| crystal | symmetry | method | remark | calculated E$_{g}$ [eV] |
|---|---|---|---|---|
| La5AgS8 | I-4 | HSE06 | - | 2.44 |
| Lu$_{2}$O$_{2}$Se | P6$_{3}$/mmc | HSE06 | - | 2.98 |
| BPI3Br3 | Pnma | r²SCAN+rVV10 | - | 2.07 |
| K$_{3}$(B$_{12}$H$_{12}$)I | R$\bar{3}$m | HSE06 | - | 5.89 |
| SmHoY2N4 | P2/m | HSE06 | 4f levels left out | 0.91 |
| K$_{2}$NaHTe | P4/mmm | HSE06 | - | 2.46 |
| Ba$_{3}$MnThS$_{6}$ (barium manganese thorium sulfide) | R$\bar{3}$c | HSE06 | - | 2.75 |
| TiCoPtAl intermetallic | F$\bar{4}$3m | HSE06 | - | 0.00 |
| Na$_{4}$EuSi$_{2}$Se$_{6}$ | C2 | HSE06 | - | 2.61 |
| RaPdCl6 | R-3m | HSE06 | - | 1.79 |
| Na3AsSO3·7H2O | P21 | HSE06 | - | 5.10 |
| monoclinic Tl2HfSnTe4 | P2/m, #10 | HSE06 | - | 0.29 |